We ran DFT-PBEsol on N on Ge's site next to N on Ge's site in diamond-cubic Ge in Fd-3m (at the measured lattice, charge 0, D3d symmetry) (remark: the cell may be too small) and found that its average N–Ge bond length (3 bonds) for the second of the defect's two N atoms (64-site supercell, single k-point) is 1.934 angstrom and its interatomic distance d_N–Ge averaged over 3 Ge atoms adjacent to one member of the defect's N pair (single-k-point calculation, 64-site supercell) is 1.934 angstrom.